Computed values

Within r²SCAN, EuNi2P2 (space group I4/mmm) is found to have an interband ε2 (3 eV) of 7.1 and an interband ε2 (5 eV) of 7.0.
Within r²SCAN, ZrRhPtAu (space group Pmmm) is found to have a states at the Fermi level of 0.098 per eV per atom.